First-principles data

* cubic yttria (space group Ia3̄), Al substitutional on Y complexed with a Hf substitutional on Y (Al_{Y}–Hf_{Y}), charge 0, spin 1/2, on the Y site with 6 O at a mean 2.28 Å and the Y site with 6 O at a mean 2.28 Å, about C1 symmetry, nucleus: Y with 6 O at 2.26 to 2.35 Å, 3.8 Å from the atom with the most spin: DD-PBE0 on HSE06 geometries (remark: hardly checked against measurements for such a metal; the orbital term is left out, and may be large; the isotropic part lacks core polarization) isotropic part of the ⁸⁹Y hyperfine tensor -21.1 MHz, axial component b of the ⁸⁹Y hyperfine tensor (where A∥ = a + 2b) -2.64 MHz
* monoclinic HfO2 (space group P21/c), C on O's site next to Y on Hf's site, charge 0, spin 1/2, on the O site with 3 Hf at a mean 2.08 Å, about C1 symmetry, nucleus: Y with 6 O at 2.16 to 2.35 Å and 1 C at 2.83 Å, part of the defect, 2.83 Å from the atom with the most spin: HSE06 (remark: the isotropic part lacks core polarization) isotropic part of the ⁸⁹Y hyperfine tensor 1.96 MHz, axial component b of the ⁸⁹Y hyperfine tensor (where A∥ = a + 2b) -0.20 MHz
* aluminum nitride, B substitutional on Al complexed with an Y substitutional on Al (B_{Al}–Y_{Al}), charge -1, spin 1/2, about Cs symmetry, nucleus: Y with 5 N at 2.16 to 2.62 Å, part of the defect, 3.17 Å from the atom with the most spin: DD-PBE0 on HSE06 geometries (remark: the isotropic part lacks core polarization) isotropic part of the ⁸⁹Y hyperfine tensor -17.6 MHz, axial component b of the ⁸⁹Y hyperfine tensor (where A∥ = a + 2b) -0.69 MHz